First-principles data

| Crystal | Symmetry | Case | Functional | Remark | Result |
|---|---|---|---|---|---|
| SiMe2Cl2 adsorbed on hydroxylated monoclinic HfO2(-111), with 2.3 terminal OH and 2.3 bridging OH per nm² | - | undissociated, 0.76 molecules/nm² | r2SCAN+rVV10 | partly dissociated, with a bond stretched by over 18%; at best metastable, as a reacted form is lower in r2SCAN+rVV10 | net Bader charge on the adsorbate 0.09 e; vacuum level shift on adsorption 0.07 eV |
| Sr-Ti co-doped wurtzite AlN with 8.33% Sr and 8.33% Ti on the cation sites | - | cell and ions relaxed to zero stress, single Al₄₀Sr₄Ti₄N₄₈ SQS cell | LDA | - | static permittivity perpendicular to c (at fixed strain) 9.84; static permittivity along c (at fixed strain) 12.59 |
| Zr5CdPb3 | P63/mcm | r2SCAN structure | HSE06 + Boltzmann transport with a constant relaxation time | the same calculation in r2SCAN missed its lab check on Hall coefficients for a constant mean free path; so anisotropic that a polycrystal's value can lie far from the mean | ordinary weak-field Hall coefficient at 295 K (negative if electron-like) (field along a) -5.42 ×10⁻¹⁰ m³/C; ordinary weak-field Hall coefficient at 295 K (negative if electron-like) (field along c) 10.8 ×10⁻¹⁰ m³/C; ordinary weak-field Hall coefficient at 295 K (negative if electron-like) (averaged over directions) -0.016 ×10⁻¹⁰ m³/C |
| amorphous In-Ga-Zn oxide (In:Ga:Zn = 3:1:2) | - | O atom (bonded to 3 In; to 4 In without the defect; 2.84 Å from the defect) at an O vacancy (charge +2; the missing O was bonded to 3 In and 1 Zn; nearest metals In at 2.4 Å, In at 2.5 Å, In at 2.6 Å, Zn at 2.8 Å and In at 3.5 Å) | r²SCAN | such values missed their lab check; a learned potential made the glass | quadrupole coupling C_Q of ¹⁷O 2.95 MHz; field-gradient asymmetry η 0.37 |
| quartz (silica) | P3₂21 | Re at the Si position, spin state with total moment 4 μB for defect charge -1 and 3 μB for defect charge -2, metastable form of the defect at charge -2 | DD-r2SCAN + one-dimensional multiphonon theory with HSE06 coupling | the spin is unsure; one vibration describes it poorly; the repulsion is overstated; depends on where the coupling is taken; such values missed their lab check badly, and real capture can be far faster | direct multiphonon capture cross-section at 300 K (electron capture at charge -1) 2.4e-18 cm² |
| amorphous indium gallium oxide with an atomic In:Ga ratio of 1:1 | - | O atom (bonded to 3 Ga; 3.50 Å from the defect) at interstitial H (charge +1; as a hydroxyl; nearest metals Ga at 2.4 Å, In at 2.7 Å, In at 2.8 Å, Ga at 3.1 Å and Ga at 3.3 Å) | HSE06 on r2SCAN geometries | such values missed their lab check; a learned potential made the glass | quadrupole coupling C_Q of ¹⁷O 6.11 MHz |
| pristine (100) surface of TiN | - | reaction MoOCl4 → MoOCl3* + Cl* at a full inhibitor layer of ethanol (bound by EtOH → C2H5O* + ½ H2; 6.7 per nm²), 1.78 nm² periodic slab, gas held at 10 Pa | transition-state theory on rev-vdW-DF2//r2SCAN+rVV10 | not checked against measurements; each molecule is taken to wait as the bound ion; the adsorbed precursor is ionized, so this holds only at about one per cell; with estimated vibrations | Arrhenius activation energy of the reaction from the adsorbed state (400 °C) 0.90 eV; log10 of the rate constant of the reaction from the adsorbed state in s⁻¹ (400 °C) 4.1; log10 of the forward rate per site in s⁻¹, ignoring the reverse reaction (400 °C) 1.1 |
| rutile TiO₂ with 2 Ti replaced by In and 2 interstitial lithium in a supercell of 8 formula units | - | lowest-energy arrangement identified, zero stress, space group C2, ideal rutile cell setting with a ≤ b | PBEsol | the same calculation in PBEsol on the r2SCAN+rVV10 structure missed its lab check | optical permittivity along a 5.53; optical permittivity along b 5.62; optical permittivity along c 6.53 |
| beta-silicon nitride | - | As at the Si position, charge -1, atom: N with 2 Si at 1.62 Å, 1.8 Å from the defect | r2SCAN ΔSCF | such values missed their lab check | core-level N 1s binding-energy shift (relative to the same site in the perfect crystal) -3.08 eV; core-level N 1s binding-energy shift (relative to the mean over N's sites in the perfect crystal) -3.38 eV; initial-state part of the N 1s shift (relative to the same site in the perfect crystal) -2.91 eV; final-state (screening) part of the N 1s shift (relative to the same site in the perfect crystal) -0.17 eV |
| cubic Rh (rhodium) | Fm3̄m | adsorbed O* on the (111) facet, hcp-hollow O, 3-fold coordinated by terrace Rh in the middle of a terrace 13.1 Å across, non-reconstructed (557) slab with close-packed A-type edges (square microfacets), 8.0 Å of step per O atom | PBEsol | - | height above the unrelaxed terrace 1.19 Å; shortest O-Rh distance 1.97 Å |
| gaseous MoEtCl | - | name: chloro(ethyl)molybdenum | ωB97X-D3(BJ) | - | Hirshfeld charge on the Mo atom 0.41 e; Hirshfeld charge on the ethyl ligand -0.10 e; Hirshfeld charge on the Cl atom -0.32 e; Hirshfeld spin population on the Mo atom 3.69; Hirshfeld spin population on the ethyl ligand 0.19; Hirshfeld spin population on the Cl atom 0.12 |
| bond scission of adsorbed CHCHCHCHCHO that gives CHCHCHCCHO* and H* on copper (111) | - | - | rev-vdW-DF2 | this method missed its lab check | activation barrier from the adsorbed reactant 1.12 eV |